First-principles data

HSE06 (partly with r2SCAN force constants) + T-matrix and Boltzmann transport predicts that a Ti dopant on a C site (Ti_C) in zinc-blende SiC (charge +2, Ti relaxed off the site, like an interstitial beside a vacancy, no free-carrier scattering) (remark: the same calculation in r2SCAN missed its lab check on dopants that give free carriers; the defect's scattering is probably a little low; may not be converged in the phonon mesh; from a small supercell, whose images affect the defect strongly) has a phononic thermal conductivity at 300 K with 1 × 10¹⁷ defects per cubic centimeter of 538 W/m-K, a lattice thermal conductivity at 300 K for a defect concentration of 1 × 10¹⁸ cm⁻³ of 514 W/m-K, a lattice thermal conductivity κl (300 K, 1e19 defects/cm³) of 388 W/m-K and a lattice heat conductivity for 1 × 10²⁰ defects per cubic centimetre at 300 K of 195 W/m-K.